Simulation summary

DFT (r2SCAN) predicts that Lu2GaAlS5O [Cm] (remark: doubtful) has a reciprocal of the direction-averaged inverse hole effective mass of 0.608 mₑ.

SevenNet-l3i5 (machine-learned potential) gives Mn3Ni3AsP2 [#174] (remark: not the ground state) an elastic stiffness c44 of 64.84 GPa.

DFT (PBE) predicts that Ruddlesden-Popper barium orthoplumbate (shear strain of +5.4% between the [001] and [110] directions) has a strain energy of 6.371 meV per atom and a τ of 2.065 GPa.

DFT (PBE) gives CdMnAsCl [#160] ((10-10) in-plane biaxial strain of +2%, no out-of-plane cell relaxation) (remark: not the ground state) an average DOS within approximately ±0.2 eV of the Fermi level of 0.368 states/eV per atom, an average electron speed at the Fermi level of 2.786 10⁵ m/s, a degree of spin polarisation around EF of -38.35 %, a highest spin moment of any atom of 4.178 μB, a strain energy of 4.715 meV per atom and a half-trace of the in-plane stress tensor (compression negative) of 1.399 GPa.